1. Ba2La3Ti3NbO15 [#158]: r2SCAN meta-GGA electrons per atom (filled shells, Ba 5p) 5.9, band centre from the valence band top (filled shells, Ba 5p) -10.26 eV, electrons per atom (filled shells, La 5d) 1.1, band centre from the valence band top (filled shells, La 5d) -2.52 eV, electrons per atom (filled shells, La 4f) 0.2, band centre from the valence band top (filled shells, La 4f) -1.52 eV
2. RbBiCl4 [#15]: r²SCAN+rVV10 electrons per atom (filled shells, Rb 4p) 6.0, band centre from the valence band top (filled shells, Rb 4p) -8.93 eV, electrons per atom (filled shells, Bi 6s) 2.0, band centre from the valence band top (filled shells, Bi 6s) -8.80 eV, electrons per atom (filled shells, Bi 6p) 1.8, electrons per atom (filled shells, Cl 3p) 5.5
3. VNi15In4 [#123]: r2SCAN meta-GGA electrons per atom (filled shells, In 5p) 2.5, band centre from the Fermi level (filled shells, In 5p) -4.08 eV
4. Ta4NiGe [#97]: r2SCAN meta-GGA electrons per atom (filled shells, Ta 5d) 4.0, band centre from the Fermi level (filled shells, Ta 5d) -2.18 eV, electrons per atom (filled shells, Ni 3d) 8.7, band centre from the Fermi level (filled shells, Ni 3d) -2.56 eV, electrons per atom (filled shells, Ge 4s) 1.2, band centre from the Fermi level (filled shells, Ge 4s) -10.07 eV
5. MnPd6Pt [#225]: r2SCAN meta-GGA electrons per atom (filled shells, Mn 3d) 5.4, band centre from the Fermi level (filled shells, Mn 3d) -3.02 eV, electrons per atom (filled shells, Pd 4d) 9.3, band centre from the Fermi level (filled shells, Pd 4d) -2.71 eV, electrons per atom (filled shells, Pt 5d) 9.0, band centre from the Fermi level (filled shells, Pt 5d) -3.05 eV
6. Ba6RhIr [C2/m]: r²SCAN+rVV10 electrons per atom (filled shells, Ba 5p) 6.0, band centre from the Fermi level (filled shells, Ba 5p) -13.96 eV, electrons per atom (filled shells, Rh 4d) 9.1, band centre from the Fermi level (filled shells, Rh 4d) -1.63 eV, electrons per atom (filled shells, Ir 5d) 8.9, band centre from the Fermi level (filled shells, Ir 5d) -1.80 eV
7. Sc4RhAl12 [#229]: r2SCAN meta-GGA electrons per atom (filled shells, Sc 3d) 2.1, band centre from the Fermi level (filled shells, Sc 3d) -1.95 eV, electrons per atom (filled shells, Rh 4d) 8.6, band centre from the Fermi level (filled shells, Rh 4d) -3.42 eV, electrons per atom (filled shells, Al 3p) 2.2, band centre from the Fermi level (filled shells, Al 3p) -3.49 eV
8. C6H4Cl5NSTe2 [P-1]: r²SCAN+rVV10 electrons per atom (filled shells, Te 5s) 1.8, band centre from the valence band top (filled shells, Te 5s) -10.41 eV, electrons per atom (filled shells, Te 5p) 2.5, band centre from the valence band top (filled shells, Te 5p) -3.75 eV, electrons per atom (filled shells, S 3p) 3.9, band centre from the valence band top (filled shells, S 3p) -3.03 eV